Compound  System  Method  Remark  Result
t-phase Hf0.5Zr0.5O2 (P42/nmc) doped with 6.25% Al (cation-site basis) and 3.12% H (anion-site basis)  σ = 0, single SQS configuration, Hf15Zr15Al2O62H2  r2SCAN+rVV10  the tetragonal cell is distorted, and is tetragonal only on average  ECN(O) 3.1; average bond length of O 2.103 Å; ECN(H) 3.0; average bond length of H 2.134 Å
Y/W-codoped HfO2 in the antipolar Pbca phase, 12.5 cation% Y and 6.25 cation% W  σ = 0, single SQS configuration, Hf26Y4W2O64  r2SCAN+rVV10  -  ECN(O) 3.3; average bond length of O 2.123 Å
t-phase Hf0.5Zr0.5O2 (P42/nmc) doped with 6.25% Al (cation-site basis) and 3.12% F (anion-site basis)  σ = 0, single SQS configuration, Hf15Zr15Al2O62F2  r2SCAN+rVV10  -  ECN(O) 3.2; average bond length of O 2.111 Å; ECN(F) 1.9; average bond length of F 2.069 Å